Q: What does HISS give for a Ga–vacancy defect pair (GaSi–VGe) in zincblende SiGe (ordered compound, not a random alloy, M_tot(q = 0) = 1 μB, M_tot(q = -1) = 2 μB) (remark: the same atoms are lower as another defect; the spin is unsure; the carrier changes its orbital on the way; from an extrapolated curve; such barriers missed their lab check, and real ones can be far lower)?
A: The classical electron capture barrier at charge 0 from the configuration coordinate diagram is 0.41 eV and the classical barrier for hole capture at charge state -1 (configuration-coordinate diagram) is 0.29 eV.

Q: What does PBEsol on rescaled r2SCAN geometries give for an unsupported (112) film with a thickness of 3.04 nm, made of tantalum phosphide (space group No. 109) (28 atomic layers thick, inequivalent surfaces, Ta termination on top, current in the [11-1] direction at 300 K) (remark: not checked against measurements; functionals differ widely on its moments)?
A: The ballistic conductance divided by width (Gb/W) is 3.89 G₀/nm, the ballistic electrical conductance divided by cross-section area is 0.0997 ×10¹⁵ S/m², the area-normalized ballistic conductance relative to bulk is 3.18 and the ratio of electrical conductivity to that of the bulk for a common constant relaxation time is 1.62.

Q: What does LAK with a full core hole on r2SCAN geometries give for an O atom (neighbours Ga at 1.86 Å (which has 4 O), Ga at 1.88 Å (4 O), Ga at 1.99 Å (5 O)) in a-GaZnO (Ga:Zn = 1:1) (quenched sample no. 6, free of defects, convolved with a 1 eV broadening function, energies calibrated on the observed peak of ZnO) (remark: not checked against measurements; a learned potential made the glass)?
A: The peak photoabsorption cross section in the single-peaked O K-edge spectrum is 1.24 Mb.

Q: What does LAK on r2SCAN geometries give for a Zn atom (bonded to 5 O; 2.41 Å from the defect) at an O vacancy (charge +2; the missing O was bonded to 1 In, 2 Ga and 1 Zn; nearest metals Zn at 2.4 Å, Ga at 2.5 Å, In at 2.8 Å, Ga at 2.9 Å and Ga at 3.5 Å) in amorphous 3:2:1 indium-gallium-zinc oxide (remark: such values missed their lab check; a learned potential made the glass)?
A: The ⁶⁷Zn C_Q is 25.2 MHz.

Q: What does r2SCAN meta-GGA give for a Zn atom (bonded to 4 O; 3.50 Å from the defect) at an O vacancy (charge +2; the missing O was bonded to 1 In and 2 Zn; nearest metals Zn at 2.2 Å, In at 2.2 Å, Zn at 2.2 Å, Zn at 2.5 Å and Zn at 2.8 Å) in amorphous In-Zn oxide (In:Zn = 1:3) (remark: such values missed their lab check; a learned potential made the glass)?
A: The ⁶⁷Zn C_Q is 21.2 MHz and the electric-field-gradient (EFG) asymmetry η is 0.45.

Task: estimate the r2SCAN meta-GGA result for an O atom (bonded to 2 In and 1 Ga; 2.38 Å from the defect) at interstitial H (charge -1; as H on metal; nearest metals Ga at 1.7 Å, In at 1.9 Å, Ga at 2.9 Å, Ga at 3.0 Å and In at 3.5 Å) in amorphous In-Ga oxide (In:Ga = 1:1) (remark: not checked against measurements; a learned potential made the glass; usually not the lowest form at this charge; without the cell's charged background, about 0.2 eV higher per unit of positive charge; with the core hole its sign may differ).
Answer: O 1s binding energy shift in the initial-state approximation, relative to the O mean in the pristine film -0.83 eV and initial-state O 1s core-level shift (CLS) from the same atom's binding energy in the pristine structure -0.11 eV

Q: What does r2SCAN on HSE06 geometries give for a N–O defect pair (NC–OC) in carbon (space group No. 227) (charge 0, spin 1/2, about Cs symmetry, nucleus: C with 4 C at 1.53 to 1.55 Å, 2.33 Å from the atom with the most spin, mean of 2 alike) (remark: in a test radical the isotropic part was over 25% off the all-electron value)?
A: The ¹³C isotropic hyperfine parameter a_iso is 49.5 MHz and the b(¹³C) (where A∥ = a + 2b) is 4.43 MHz.

Task: estimate the r2SCAN meta-GGA result for a Zn atom (bonded to 4 O; 3.36 Å from the defect) at an O vacancy (charge +2; the missing O was bonded to 2 Ga and 1 Zn; nearest metals Zn at 2.8 Å, Ga at 2.9 Å, Ga at 3.0 Å, Zn at 3.0 Å and Ga at 3.3 Å) in a-GaZnO (Ga:Zn = 1:2) (remark: such values missed their lab check; a learned potential made the glass; includes a lasting rearrangement of the glass).
Answer: ⁶⁷Zn C_Q 24.9 MHz and electric-field-gradient (EFG) asymmetry η 0.40

Task: estimate the optB88-vdW//rev-vdW-DF2 result for the reaction Rh(CH2CHCH2)(CO)2* → Rh(CH2CHCH2)(CO)* + CO* on Rh(111) precovered with 7.9 O per nm² (1.01 nm² cell) (remark: the same calculation in rev-vdW-DF2 missed its lab check on clean surfaces' barriers; the layer rearranges into a higher form than its reference, and a lower one may exist; the saddle has no imaginary mode on a rigid slab; the search may have missed a lower arrangement of the layer).
Answer: activation barrier relative to the adsorbed reactant 0.52 eV

Q: What does ωB97X-D3(BJ) give for the transition state of the gas-phase oxidative addition IrCp + NH3 → IrH(NH2)Cp (on the singlet potential energy surface)?
A: The r(N–H) for the bond being broken is 1.29 angstrom, the bond order (Mayer) of the N–H bond undergoing cleavage is 0.47, the incipient Ir–N bond distance is 2.01 angstrom, the Mayer bond order (MBO) of the Ir–N bond being formed is 0.67, the incipient Ir–H bond distance is 1.71 angstrom and the Mayer bond order (MBO) of the Ir–H bond being formed is 0.56.

Q: What does binary-encounter-Bethe (BEB) theory on G0W0 levels//ωB97X-D3(BJ) give for gaseous CoF2(OH) (name: difluoro(hydroxo)cobalt) (remark: not checked against measurements)?
A: The electron-impact ionisation rate coefficient for Maxwellian electrons at kT = 2 eV is 3.8e-17 m³/s, the electron-impact ionisation rate coefficient for Maxwellian electrons at kT = 3 eV is 5.2e-16 m³/s, the electron-impact ionisation rate coefficient for Maxwellian electrons at kT = 5 eV is 5e-15 m³/s and the electron-impact ionisation rate coefficient for Maxwellian electrons at kT = 10 eV is 3.5e-14 m³/s.

Task: estimate the PBEsol on HSE06 geometries result for Rh on Zr's site in monoclinic ZrO2 (space group P21/c) (charge +2, spin 3/2, about C1 symmetry, nucleus: O with 1 Rh at 2.13 Å and 3 Zr at 2.20 to 2.50 Å, 2.13 Å from the atom with the most spin) (remark: a lower, rearranged state exists).
Answer: a_iso(¹⁷O) -2.87 MHz, anisotropic part b of the ¹⁷O hyperfine interaction (A∥ = a_iso + 2b) -2.31 MHz, ¹⁷O nuclear quadrupole coupling e²Qq/h -4.53 MHz and integrated spin magnetization in the atom's Voronoi volume 0.054 electrons

Task: estimate the B3LYP-D4/C-PCM result for the transition state in the aqueous cleavage of the Si-O bond of Si(C(CH3)3)(CH3)2-OSiH3 (a cluster model of a silylated oxide or low-k film) by water (3 further explicit waters, in pure water, direct path with no adduct; at this point: Si-O forms, Si-O breaks and 4 H transfers).
Answer: r(Si–O_leaving) 2.771 angstrom, magnitude of the imaginary wavenumber 99 cm⁻¹, Si···O distance for the bond being formed 1.846 angstrom and ∠(incoming group···central atom–leaving group) 159 °

Q: What does DFT-LDA give for polar orthorhombic (Pca21) HfO2 with La on 6.25% of the cation sites and compensating vacancies on 1.56% of the O sites (clamped to the polar phase's (001) plane at +3% biaxial strain, in its own lowest orientation, one quasi-random Hf30La2O63 cell) (remark: not checked against measurements)?
A: The min(apc, bpc, cpc) is 4.909 angstrom, the length of the middle pseudocubic axis is 5.153 angstrom and the longest pseudocubic lattice parameter is 5.368 angstrom.

Task: estimate the HSE06-D3(BJ)//r2SCAN+rVV10 result for the reaction O-H* + O-Hf(NEtMe)3* → (O)2Hf(NEtMe)2* + HNEtMe (later ligand exchange; following O-H* + Hf(NEtMe)4 → O-Hf(NEtMe)3* + HNEtMe; the grafted Hf is bonded to one O and one OH of the surface) on amorphous Ta2O5 surface bearing 4.7 OH groups per nm² (A = 1.27 nm² per surface cell) (remark: not checked against measurements; may be largely strain; one patch of a glass that a learned potential made).
Answer: reaction energy to the separated products -0.30 eV, ΔE(ads. products), pre-desorption reaction energy -1.22 eV and desorption energy of the gas-phase product 0.92 eV

Q: What does ωB97M-V//r2SCAN+rVV10 give for trisilylamine adsorbed on hydroxylated monoclinic HfO2(-111), with 2.3 terminal OH, 2.3 bridging OH and 2.3 H2O per nm² (molecular adsorption, coverage 0.76 nm⁻²) (remark: not checked against measurements)?
A: The adsorbate binding energy Eb (more negative = stronger binding) is -0.82 eV.

Task: estimate the RPBE on rescaled r2SCAN geometries result for C trapped at a vacancy of Rh in RhSi (space group Pnma) (remark: not checked against measurements).
Answer: log10 of the vacancy-to-host-atom ratio at which half of the carbon is trapped at 100 °C -22.9, log10 of the vacancy-to-host-atom ratio at which half of the carbon is trapped at 400 °C -12.8 and log10 of the vacancy-to-host-atom ratio at which half of the carbon is trapped at 800 °C -8.1

Task: estimate the r2SCAN meta-GGA result for a vacancy–H defect pair (V(Ga)–H(i)) in zincblende gallium arsenide (space group No. 216) (N↑ − N↓ equivalent to 1 μB at q = -1 and 0 μB at q = -2) (remark: such values missed their lab check).
Answer: energy released on relaxing charge state -1 from the equilibrium geometry of charge state -2 to its own 0.07 eV, SHR in charge state -1, from the geometry of charge state -2 5.4, effective vibrational energy ħΩ of the charge -1 state along the -1/-2 configuration coordinate 12 meV, energy released on relaxing charge state -2 from the equilibrium geometry of charge state -1 to its own 0.10 eV, SHR in charge state -2, from the geometry of charge state -1 6.6 and effective vibrational energy ħΩ of the charge -2 state along the -1/-2 configuration coordinate 14 meV

Q: What does G0W0@ωB97X-D3(BJ)//ωB97X-D3(BJ) give for gaseous AlMe2(OCH2CF3) (name: dimethyl(2,2,2-trifluoroethoxo)aluminium)?
A: The ionisation energy of occupied level 1, counted from the highest, degenerate levels grouped is 10.4 eV.

Task: estimate the r2SCAN+rVV10 on r2SCAN geometries result for a-SiOₓ with x = 1.75 and one extra Ga atom (energetically preferred site of each cell, arithmetic mean over cells) (remark: not checked against measurements; the glass is a bond-switching model; a charge between them is left out, as it didn't stay on the guest; inside a band).
Answer: (+1/+3) defect level above the top of the valence band -0.13 eV

Q: What does r2SCAN+rVV10 give for a surface Mo atom (bonded to 2 O and 10 Mo, and to Co of the adsorbate; 1.0 Å below the adsorbate-free surface's top heavy atom) beside reacted dicobalt hexacarbonyl tert-butylacetylene (rearranged) on Mo(110)-(2×1)-O (θ = 1/2, 3-fold hollow sites) (adsorbate coverage of 0.55 per nm²) (remark: other products may be lower)?
A: The shortest Mo–O bond length is 2.06 angstrom, the longest Mo-O bond distance is 2.09 angstrom, the shortest Mo–Mo bond is 2.59 angstrom, the longest Mo–Mo bond length is 3.21 angstrom and the Mo(surface)-Co(adsorbate) bond distance is 2.98 angstrom.

Task: estimate the r2SCAN molecular dynamics result for the S primary knock-on atom (PKA) in molybdenum disulfide (2H, 3-fold Mo-coordinated, 150 atoms at 0 K, r2SCAN+rVV10 cell, knock-on direction ~3° off [0001], 47° off a bond direction, 0.2 Å miss distance to the S atom 3.1 Å downstream) (remark: not checked against measurements; from the kinematics of one head-on collision with a free atom).
Answer: threshold Xe ion energy for any lasting displacement damage 49.3 eV and electron beam energy threshold for any lasting displacement damage 341 keV

Q: What does DD-PBE0 on HSE06 geometries give for a vacancy–F defect pair (V(Ge)–F(i)) in diamond-cubic germanium (at the measured lattice, charge 0, spin 1/2, about Cs symmetry, nucleus: Ge with 4 Ge at 2.44 to 2.46 Å, 4.03 Å from the atom with the most spin, mean of 2 alike) (remark: sensitive to the k-mesh)?
A: The integrated spin magnetization in the atom's Voronoi volume is 0.033 electrons.

Task: estimate the optB88-vdW//rev-vdW-DF2 result for CoH(PF3)4* dissociation to CoH(PF3)3* and PF3* on the Si-terminated CoSi2(111) surface at a precoverage of 5.4 Cl nm⁻² (in-plane cell area 1.49 nm²) (remark: the same calculation in rev-vdW-DF2 missed its lab check on clean surfaces' barriers; the barrier may be too high, as the path starts above the reactants' lowest state; only an estimate, as no saddle converged).
Answer: activation barrier relative to the adsorbed reactant 1.93 eV, transition-state energy relative to the gas-phase reactant 0.91 eV and difference in gas-referenced transition-state energy between the covered and clean surfaces (covered − clean) 0.11 eV